Computed values

* amorphous In-Ga oxide (In:Ga = 2:1), O atom (bonded to 1 In and 2 Ga at 1.87 to 2.16 Å), defect-free, quenched sample 6: DFT (r2SCAN) (remark: such values missed their lab check; a learned potential made the glass) oxygen-17 quadrupolar coupling C_Q 4.36 MHz, EFG asymmetry parameter η 0.17
* amorphous In-Ga oxide (In:Ga = 1:2), O atom (bonded to 1 In and 2 Ga; 3.82 Å from the defect) at interstitial H (charge +1; as a hydroxyl; nearest metals Ga at 2.5 Å, Ga at 2.6 Å, Ga at 2.8 Å, Ga at 2.9 Å and In at 3.1 Å): HSE06 on r2SCAN geometries (remark: such values missed their lab check; a learned potential made the glass; includes a lasting rearrangement of the glass) oxygen-17 quadrupolar coupling C_Q 6.16 MHz
* amorphous gallium-zinc oxide (1:5 Ga:Zn), O atom (bonded to 4 Zn; 3.09 Å from the defect) at interstitial H (charge +1; as a hydroxyl; nearest metals Zn at 2.4 Å, Zn at 2.5 Å, Zn at 2.5 Å, Zn at 2.6 Å and Zn at 2.6 Å): DFT (r2SCAN) (remark: such values missed their lab check; a learned potential made the glass) oxygen-17 quadrupolar coupling C_Q 1.01 MHz, EFG asymmetry parameter η 0.55
* amorphous indium gallium zinc oxide with an atomic ratio of In:Ga:Zn = 2:3:1, O atom (bonded to 2 In, 1 Ga and 1 Zn; 2.68 Å from the defect) at an O vacancy (charge 0; the missing O was bonded to 2 In and 2 Ga; nearest metals Ga at 1.6 Å, In at 1.8 Å, In at 2.5 Å, Ga at 2.8 Å and Zn at 2.9 Å): HSE06 on r2SCAN geometries (remark: such values missed their lab check; a learned potential made the glass) oxygen-17 quadrupolar coupling C_Q 4.97 MHz
* amorphous indium-gallium oxide (1:1 In:Ga), O atom (bonded to 2 In and 1 Ga at 1.85 to 2.17 Å), defect-free, quenched sample 5: HSE06 on r2SCAN geometries (remark: such values missed their lab check; a learned potential made the glass) oxygen-17 quadrupolar coupling C_Q 6.26 MHz
* amorphous Ga-Zn oxide (Ga:Zn = 1:2), O atom (bonded to 1 Ga and 3 Zn; 3.99 Å from the defect) at an O vacancy holding one H (charge +1; as H on metal; the missing O was bonded to 1 Ga and 3 Zn; nearest metals Ga at 1.8 Å, Zn at 2.3 Å, Zn at 2.4 Å, Zn at 2.5 Å and Zn at 3.6 Å): HSE06 on r2SCAN geometries (remark: such values missed their lab check; a learned potential made the glass; the sign means little, as η is near 1) oxygen-17 quadrupolar coupling C_Q -3.47 MHz
* amorphous indium gallium zinc oxide with an atomic ratio of In:Ga:Zn = 3:2:1, O atom (bonded to 1 In and 2 Ga at 1.83 to 2.17 Å), defect-free, quenched sample 7: HSE06 on r2SCAN geometries (remark: such values missed their lab check; a learned potential made the glass) oxygen-17 quadrupolar coupling C_Q 4.78 MHz
* amorphous indium-zinc oxide (1:3 In:Zn), O atom (bonded to 1 In and 3 Zn; 3.36 Å from the defect) at interstitial H (charge +1; as a hydroxyl; nearest metals Zn at 2.4 Å, Zn at 2.4 Å, Zn at 2.6 Å, In at 2.6 Å and In at 2.9 Å): DFT (r2SCAN) (remark: such values missed their lab check; a learned potential made the glass) oxygen-17 quadrupolar coupling C_Q -1.48 MHz, EFG asymmetry parameter η 0.84
* amorphous Ga-Zn oxide (Ga:Zn = 2:1), O atom (bonded to 3 Ga; 3.24 Å from the defect) at an O vacancy holding one H (charge -1; as H on metal; the missing O was bonded to 2 Ga and 2 Zn; nearest metals Ga at 1.6 Å, Ga at 2.1 Å, Zn at 2.4 Å, Zn at 3.3 Å and Zn at 3.4 Å): HSE06 on r2SCAN geometries (remark: such values missed their lab check; a learned potential made the glass; metals trap two of the electrons; includes a lasting rearrangement of the glass) oxygen-17 quadrupolar coupling C_Q 6.43 MHz
* amorphous indium-gallium oxide (1:5 In:Ga), O atom (bonded to 3 Ga; 3.78 Å from the defect) at interstitial H (charge -1; as a hydroxyl; nearest metals Ga at 2.4 Å, Ga at 2.5 Å, Ga at 2.5 Å, Ga at 2.7 Å and Ga at 2.8 Å): LAK on r2SCAN geometries (remark: such values missed their lab check; a learned potential made the glass; metals trap two of the electrons, and in HSE06 such forms are almost never as stable as charge +1) oxygen-17 quadrupolar coupling C_Q 5.71 MHz
* amorphous indium gallium zinc oxide with an atomic ratio of In:Ga:Zn = 3:1:1, O atom (bonded to 3 In and 1 Zn; 3.73 Å from the defect) at an O vacancy holding one H (charge -1; as H on metal; the missing O was bonded to 2 In and 2 Zn; nearest metals Zn at 1.8 Å, Zn at 1.9 Å, In at 2.1 Å, In at 2.6 Å and Zn at 3.7 Å): LAK on r2SCAN geometries (remark: such values missed their lab check; a learned potential made the glass; it may ionize in a larger cell; metals trap two of the electrons, and in HSE06 such forms are almost never as stable as charge +1) oxygen-17 quadrupolar coupling C_Q -1.23 MHz
* amorphous indium-zinc oxide (2:1 In:Zn), O atom (bonded to 3 In at 2.15 to 2.19 Å), defect-free, quenched sample 7: DFT (r2SCAN) (remark: such values missed their lab check; a learned potential made the glass) oxygen-17 quadrupolar coupling C_Q 2.98 MHz, EFG asymmetry parameter η 0.57
* amorphous In-Zn oxide (In:Zn = 1:2), O atom (bonded to 1 In and 3 Zn; 3.10 Å from the defect) at an O vacancy (charge 0; the missing O was bonded to 1 In and 3 Zn; nearest metals Zn at 1.7 Å, Zn at 1.8 Å, In at 2.2 Å, Zn at 2.7 Å and In at 3.0 Å): LAK on r2SCAN geometries (remark: such values missed their lab check; a learned potential made the glass; it may ionize in a larger cell; includes a lasting rearrangement of the glass) oxygen-17 quadrupolar coupling C_Q 2.43 MHz
* amorphous indium gallium zinc oxide with an atomic ratio of In:Ga:Zn = 10:1:1, O atom (bonded to 2 In and 1 Ga at 1.84 to 2.24 Å), defect-free, quenched sample 7: DFT (r2SCAN) (remark: such values missed their lab check; a learned potential made the glass) oxygen-17 quadrupolar coupling C_Q 5.01 MHz, EFG asymmetry parameter η 0.59
* amorphous In-Ga-Zn oxide (In:Ga:Zn = 1:1:2), O atom (bonded to 4 Zn; 3.81 Å from the defect) at an O vacancy with one H 2.2 Å away (charge -1; as H on metal; the missing O was bonded to 2 Ga and 1 Zn; the metals nearest to the vacant site are Ga at 1.6 Å, Zn at 1.7 Å, Ga at 2.7 Å, Zn at 3.1 Å and Zn at 3.2 Å): HSE06 on r2SCAN geometries (remark: such values missed their lab check; a learned potential made the glass; metals trap two of the electrons, and in HSE06 such forms are almost never as stable as charge +1; includes a lasting rearrangement of the glass) oxygen-17 quadrupolar coupling C_Q -2.32 MHz
* amorphous indium-zinc oxide (1:5 In:Zn), O atom (bonded to 1 In and 3 Zn at 1.97 to 2.10 Å), defect-free, quenched sample 6: DFT (r2SCAN) (remark: such values missed their lab check; a learned potential made the glass) oxygen-17 quadrupolar coupling C_Q 2.58 MHz, EFG asymmetry parameter η 0.58